amorphous Ga2O3, O atom (of a hydroxyl; neighbours Ga at 1.89 Å (which has 4 O), Ga at 1.99 Å (5 O); H at 0.985 Å; 0.98 Å from the defect) at interstitial H (charge +1; as a hydroxyl; nearest metals Ga at 2.4 Å, Ga at 2.5 Å, Ga at 2.8 Å, Ga at 3.3 Å and Ga at 3.3 Å) | r²SCAN with a full core hole (remark: such values missed their lab check; a learned potential made the glass; includes a lasting rearrangement of the glass) | ΔE_onset (O K-edge XAS, relative to the same atom without the defect) 1.89 eV | defect-induced shift of the same atom's O K-edge absorption centroid 0.83 eV
isolated neutral C–Kr atom pair, state: lowest found, ratio: interaction energy / unscreened nuclear repulsion energy | scalar-relativistic r²SCAN (remark: not checked against measurements) | screening function at an interatomic distance of 1.5 Å 0.00203 | screening function at an interatomic distance of 1.6 Å 0.00135 | screening function at an interatomic distance of 1.8 Å 0.000554 | screening function at an interatomic distance of 2 Å 0.000155 | screening function at an interatomic distance of 2.2 Å -3.15e-05 | screening function at an interatomic distance of 2.4 Å -0.000101